Simulation summary

r2SCAN+rVV10 gives Rb₂TiPoSe₂ in C2/m an average net Bader charge per Rb atom of 0.81 e, an average net Bader charge per Ti atom of 1.59 e, an average net Bader charge per Po atom of -0.98 e and an average net Bader charge per Se atom of -1.11 e. r2SCAN predicts that Y₂MgCu₄Ga₃ in P-4m2 has a hyperbolic bandwidth of 0.00 eV and an interband ε_2 averaged over 800–2500 nm of 33. r2SCAN+U predicts that SrLa₃Ni₂O₈ in Amm2 has a NN Ni–O separation of 1.87 Å, a NN La–O separation of 2.33 Å and a NN Sr–O separation of 2.47 Å. r2SCAN gives HfCu₂Zn in P6₃/mmc an imaginary dielectric function ε_2 (interband only) at 3 eV of 14 and an imaginary dielectric function ε_2 (interband only) at 5 eV of 10. r2SCAN+rVV10 gives TlAgZn₂Cl₆ in C2/c an average Bader volume per Tl atom of 30.9 Å^3, an average Bader volume per Ag atom of 21.8 Å^3, an average Bader volume per Zn atom of 12.6 Å^3 and an average Bader volume per Cl atom of 31.0 Å^3. r2SCAN+rVV10 gives Na2AuSb2 in C2/m an unscreened Drude ħω_p of 3.12 eV, a lowest bare plasma energy over all polarisations of 2.34 eV, a lowest bulk plasmon energy of 12.43 eV, an absorptance averaged over the solar spectrum in the opaque limit of 59 %, a visible light transmittance of a 10 nm film of 34 % and a hyperbolic bandwidth of 0.03 eV. r2SCAN gives Zr3Ti3CoAs2 in P-62m a number of electrons in occupied 4s states per As atom of 1.5, an E_F-referenced center of mass of the occupied As 4s partial DOS of -11.82 eV, a number of electrons in occupied 4p states per As atom of 3.8 and an E_F-referenced center of mass of the occupied As 4p partial DOS of -3.97 eV. r2SCAN gives Mg3Zn2Ga2 in Immm an imaginary dielectric function ε_2 (interband only) at 0.5 eV of 57, an imaginary dielectric function ε_2 (interband only) at 0.75 eV of 24, an imaginary dielectric function ε_2 (interband only) at 1 eV of 16, an imaginary dielectric function ε_2 (interband only) at 1.25 eV of 17, an imaginary dielectric function ε_2 (interband only) at 1.5 eV of 19 and an imaginary dielectric function ε_2 (interband only) at 2 eV of 49. r2SCAN gives TaNb₂Rh₃ in P4/mmm a L* value of 83, a CIELAB a* of -2, a CIELAB b* of 1 and a CIELAB chroma C* of 3. r2SCAN+rVV10 predicts that KAuTe₂ in P4/mbm has a NN Au–Te separation of 2.67 Å and a NN K–Te separation of 3.65 Å. r2SCAN predicts that TiTaB₄ in P6/mmm has a L* value of 78, a CIELAB a* of 4, a CIELAB b* of 7 and a CIELAB chroma C* of 8. HSE06 gives chromium pentafluoride in C2/c a calculated E_gap of 2.42 eV.